Q: What does r2SCAN+rVV10 give for monoclinic PtCoSe$_{4}$ (C2/m, no. 12)?
A: The elastic constant (C46) is -21.1 GPa.

Q: What does DFT (r2SCAN) give for La2RhZn6 (P-3m1)?
A: The permittivity at 633 nm (ε1) is -5.5 and the permittivity at 633 nm (ε2) is 21.

Q: What does DFT (r2SCAN) give for MnSiPO (Pmc21)?
A: The net magnetic moment is 0.00 μB per atom.

Task: estimate the DFT (r2SCAN) result for orthorhombic AuFr (Cmcm, no. 63).
Answer: electrons per atom (filled shells, Au 5d) 9.9 and band centre from the Fermi level (filled shells, Au 5d) -3.39 eV

Q: What does DFT (r2SCAN) give for orthorhombic Zn$_{3}$CuZr$_{3}$ (Imm2, no. 44)?
A: The states at the Fermi level is 0.62 per eV per atom.

Task: estimate the hybrid DFT (HSE06) result for tetragonal V$_{3}$CaO$_{6}$ (P4$_{2}$/nmc, no. 137).
Answer: calculated gap of one spin 4.89 eV

Task: estimate the DFT (r2SCAN) result for tetragonal La$_{4}$S$_{7}$ (I$\bar{4}$2m, no. 121).
Answer: permittivity at 633 nm (ε1) 4.5 and permittivity at 633 nm (ε2) 0.68

Q: What does r2SCAN+rVV10 give for tetragonal CdNaPSe$_{4}$ (I$\bar{4}$, no. 82)?
A: The field gradient Vzz (Na) is 0.67 ×10²¹ V/m², the field gradient's asymmetry (Na) is 0.00, the quadrupole coupling size (Na) is 1.70 MHz, the highest NQR line (Na) is 0.848 MHz, the field gradient Vzz (Cd) is 3.99 ×10²¹ V/m² and the field gradient's asymmetry (Cd) is 0.00.

Q: What does DFT (r2SCAN) give for trigonal Zn$_{8}$TiMg$_{3}$ (P3m1, no. 156)?
A: The net magnetic moment is 0.00 μB per atom.

Task: estimate the DFT (r2SCAN) result for Y5MgIn3 (P63/mcm).
Answer: resistivity times mean free path along worst axis 62.9 ×10⁻¹⁶ Ω m² and spin polarisation of current 14 %

Q: What does hybrid DFT (HSE06) give for tetragonal HfCu$_{4}$Se$_{4}$ (I$\bar{4}$2m, no. 121)?
A: The calculated least direct gap is 2.44 eV, the calculated band gap with spin-orbit coupling is 2.41 eV and the calculated least direct gap with spin-orbit coupling is 2.41 eV.

Q: What does DFT (r2SCAN) give for monoclinic InCu$_{2}$Sr$_{2}$ (C2/c, no. 15)?
A: The field gradient Vzz (Sr) is 3.95 ×10²¹ V/m², the field gradient's asymmetry (Sr) is 0.70, the quadrupole coupling size (Sr) is 29.1 MHz, the highest NQR line (Sr) is 4.66 MHz, the field gradient Vzz (Cu) is 5.91 ×10²¹ V/m² and the field gradient's asymmetry (Cu) is 0.19.

Q: What does DFT (r2SCAN) give for Zr2CS MAX phase (P63/mmc)?
A: The mean Bader charge (Zr) is 1.81 e, the mean Bader charge (C) is -2.21 e and the mean Bader charge (S) is -1.41 e.

Task: estimate the DFT (r2SCAN) result for rhombohedral GaAg$_{2}$PdSc$_{4}$ (R$\bar{3}$m, no. 166).
Answer: colour CIELAB (L*) 70, colour CIELAB (a*) 2, colour CIELAB (b*) 2 and colour CIELAB (C*) 3

Q: What does r2SCAN+rVV10 give for triclinic IrY$_{6}$I$_{10}$ (P$\bar{1}$, no. 2)?
A: The net spin moment (with spin-orbit coupling) is 0.95 μB per formula unit.

Q: What does DFT (r2SCAN) give for rhombohedral BiNa$_{2}$KBr$_{6}$ (R3, no. 146)?
A: The r2SCAN gap without the coupling is 4.01 eV.

Task: estimate the DFT (r2SCAN) result for monoclinic Ru$_{2}$Ta$_{6}$Ti (C2/m, no. 12).
Answer: mean Bader charge (Ti) 1.28 e, mean Bader charge (Ta) 0.28 e and mean Bader charge (Ru) -1.47 e

Task: estimate the hybrid DFT (HSE06) result for rhombohedral Li$_{7}$N$_{2}$H (R$\bar{3}$m, no. 166).
Answer: calculated band gap 1.66 eV

Task: estimate the r2SCAN+rVV10 result for cubic CdPo (cadmium polonide) (F$\bar{4}$3m, no. 216).
Answer: mean Bader charge (Cd) 0.49 e and mean Bader charge (Po) -0.49 e

Q: What does DFT (r2SCAN) give for tetragonal Ag$_{4}$La$_{3}$Ba (P4/mmm, no. 123)?
A: The field gradient Vzz (Ag) is 3.26 ×10²¹ V/m² and the field gradient's asymmetry (Ag) is 0.43.

Task: estimate the r2SCAN+rVV10 result for orthorhombic SrKP (Pnma, no. 62).
Answer: electron density of states mass 0.26 m_e, effective density of conduction states at 300 K 3.4e+18 per cm³, distance to the next conduction band 0.28 eV, hole mass 5.9 m_e, hole density of states mass 8.8 m_e and effective density of valence states at 300 K 6.5e+20 per cm³

Q: What does DFT (r2SCAN) give for Ba2Au6InSi (R-3m)?
A: The states at Fermi level with spin-orbit coupling is 0.34 per eV per atom.

Task: estimate the hybrid DFT (HSE06) result for monoclinic C$_{8}$H$_{18}$S$_{2}$Te (C2/c, no. 15).
Answer: calculated band gap 3.67 eV

Task: estimate the DFT (r2SCAN) result for Nb2CrSi6 (C222).
Answer: shear modulus 148 GPa, Young's modulus 344 GPa, Poisson ratio 0.16, density 5.44 g/cm³, hydrostatic bulk modulus 169 GPa and universal anisotropy index 0.06